Simulation summary

crystal & symmetry & case & functional & remark & result & measured \\
\hline
Zr2Cr3Si & P63/mmc & neutral Si vacancy, 36-atom cell & HSE12s & - & density of states within about 0.4 eV of the Fermi level 0.713 states/eV per atom & - \\
(11$\bar{2}$0)-oriented SrNi$_2$F$_6$ surface & P$\bar{3}$1m & 7.8 Å film & DFT (r2SCAN) & - & electron affinity 3.93 eV & - \\
RbKSb2S4 & C2 & (100) surface, 19.0 Å film & MACE-MPA-0 (machine-learned potential) & - & surface energy 0.22 J/m2 & - \\
TaNbPdS$_6$ & Cm & - & optB88-vdW & doubtful: it includes the strain energy of another functional's geometry & energy of formation -1.00 eV/atom & - \\
Ca$_3$HfTi$_2$Ir$_3$Ga$_3$ & Imm2 & - & DFT-PBEsol & - & transverse speed of sound in a polycrystal 2.329 km/s; elastic Debye temperature 304.4 K & - \\
La$_3$InO$_3$ & C2/m & neutral $\mathrm{V_{O}}$ (site 2 of 3), 28-atom cell & DFT (r2SCAN) & - & mean outward shift of the defect site's first shell of neighbours 0.080 Å; largest shift of a host atom 0.130 Å & - \\
Cs$_5$CuSb$_2$ & R$\bar{3}$m & - & DFT-PBEsol & - & lowest optical phonon at the zone centre (negative if imaginary) 30.35 cm⁻¹ & - \\
MgAgCu2 & I4/mmm & (100) surface, 5.8 Å film & hybrid DFT (HSE06) & doubtful: the k-mesh, or the interpolation on it, may be too coarse & work function 4.03 eV & - \\
(1 0 0)-oriented In$_2$Te surface & Cmcm & 4.3 Å film & DFT (r2SCAN) & doubtful & density of states within about 0.2 eV of the Fermi level 0.305 states/eV per atom & - \\
half-Heusler TaCoSn & F$\bar{4}$3m & $\mathrm{Mo_{Ta}}$, 1 in 8 & DFT (r2SCAN) & - & lattice constant a 5.914 Å; mean distance from the doped site to its 4 nearest neighbours 2.539 Å; change in volume per atom -0.409 % & - \\
GaAlSe$_3$ & - & neutral $\mathrm{V_{Se}}$ (next to 2 Al and 1 Ga) in a sheet, 60-atom cell, from the pure elements & r2SCAN+D3(BJ)-ATM & doubtful: it includes the strain energy of another functional's geometry & defect formation energy 2.72 eV & - \\
germanium monosulfide & Amm2 & neutral $\mathrm{Ge_{S}}$ (4-fold site), 24-atom cell & HISS & - & density of states within about 0.4 eV of the Fermi level 0.142 states/eV per atom & - \\
(0 1 0)-oriented Nb$_2$NiAs surface & P2$_1$/m & 3.6 Å film & DFT-PBEsol & - & theoretical band gap 0.00 eV & - \\
(11$\bar{2}$0)-oriented SrCu surface & R$\bar{3}$m & 8.5 Å film & optB88-vdW & doubtful: it includes the strain energy of another functional's geometry & surface energy 0.67 J/m2 & - \\
(11$\bar{2}$0)-oriented Sr$_2$Ni$_3$ surface & P$\bar{3}$m1 & 8.1 Å film & AM05 & - & work function 1.88 eV & - \\
TiV5 & C2/m & Zr substituting for Ti, 1 in 4 & DFT (r2SCAN) & - & substitution energy 0.59 eV & - \\
Sn$_3$Ge$_5$Se$_3$Te$_5$ & Pm & neutral $\mathrm{V_{Te}}$ (site 5 of 5), 32-atom cell, from the pure elements & optB88-vdW & doubtful: it includes the strain energy of another functional's geometry & defect formation energy 0.91 eV & - \\
Nb$_5$Co$_6$Pt & Immm & - & hybrid DFT (HSE06) & - & theoretical band gap 0.00 eV & - \\
IrCo$_2$Cu$_2$Al$_5$ & C2/m & - & r2SCAN+SOC & - & density of states within about 0.4 eV of the Fermi level 0.457 states/eV per atom & - \\
MnAl & Pm-3m & - & DFT (r2SCAN) & - & density of states within about 0.2 eV of the Fermi level 0.518 states/eV per atom; mean Fermi velocity 5.394 10⁵ m/s; spin polarisation near the Fermi level -38.91 %; largest spin moment on one atom 3.332 μB & MnAl (τ, P4/mmm): ordered moment = 1.94 μB (for Mn) \\
Mg2HfIn & P4/mmm & neutral Mg vacancy, 32-atom cell, from the pure elements & hybrid DFT (HSE06) & doubtful: it includes the strain energy of another functional's geometry & defect formation energy 1.57 eV & - \\
HfRhSi & Pnma & (010) surface, 7.8 Å film & hybrid DFT (HSE06) & doubtful: it includes the strain energy of another functional's geometry & surface energy 2.65 J/m2 & - \\
(1 0 0)-oriented Nb$_5$V surface & C2/m & 4.8 Å film & DFT-PBEsol & - & surface energy 2.40 J/m2 & - \\
Mn$_3$SiC & I4/mcm & - & MACE-MPA-0 (machine-learned potential) & - & bulk modulus 178 GPa & - \\